Computed values

revTPSS predicts that a neutral N vacancy in anti-rutile Ti2N (titanium-rich, 24 atoms/cell) (remark: doubtful: it includes the strain energy of another functional's geometry) has a formation energy of 0.32 eV.

DFT (PBEsol) gives Ge-site Mn in A15 Cr3Ge (1 out of 8) (remark: doubtful) a net spin moment of the cell of 2.001 μB.

r2SCAN meta-GGA gives a neutral Sn-on-Nb antisite (14-fold site) in Nb4Sn3 (I4/mmm) (35-atom cell) a mean outward shift of the defect site's first shell of neighbours of 0.054 Å and a largest shift of a host atom of 0.170 Å.

r²SCAN+D3(BJ) gives Se substituting for Cl (site 3 of 6) in FeCl3 (P1) (1 in 24) a net spin moment of the cell of 1 μB and a largest spin moment on one atom of 3.794 μB.

HISS predicts that In6Ni4La (I-42m, #121) has a calculated band gap of 0.00 eV.

r²SCAN+rVV10+SOC gives Ta-site Pb (11-fold site) in Ta5Si3 (Fmmm, #69) (1 out of 20) (remark: doubtful: it includes the strain energy of another functional's geometry) a substitution energy of 4.86 eV.

SG4 predicts that a neutral Cu vacancy (site 7 of 7) in Cu14AuRh (Amm2, #38) (calculated in a cell of 48 atoms) has a density of states within about 0.4 eV of the Fermi level of 0.404 states/eV per atom.

r²SCAN+rVV10 gives Cr6Ta7 (R-3m, #166) a volume of 15.0 Å³ per atom.

r2SCAN meta-GGA predicts that the (100) surface of Ca2Ni2Ga3 (C2/m) (13.4 Å film) has a work function of 3.19 eV.

MACE-MPA-0 (machine-learned potential) predicts that Co4Nb3Ge4 (Immm, #71) has an elastic Debye temperature of 445.3 K.

DFT-LDA gives Al-site Sn (site 1 of 2) in Al2NbTi (I-4m2, #119) (1 out of 18) (remark: doubtful: it includes the strain energy of another functional's geometry) a substitution energy of 0.26 eV.

PBEsol+DMFT predicts that a (110)-oriented AlFeMnV surface (F-43m, #216) (4.0 Å thick) has a largest lasting moment of a d shell in the paramagnet of 2.629 μB and a largest instantaneous moment of a d shell of 3.046 μB.